DFT results

r2SCAN gives CaAuZnAl2 [I4mm] a closest Au–Zn contact distance of 2.57 angstrom, a closest Zn–Al contact distance of 2.58 angstrom and a closest Ca–Zn contact distance of 3.20 angstrom.